Compound & Space group & Functional & Atomic volume [Å³/atom] \\
\hline
TlFeCl6 & R-3 & r2SCAN+rVV10 & 23.2 \\
H$_4$SeO$_3$I$_2$ & P1, no. 1 & r2SCAN+D4 & 18.7 \\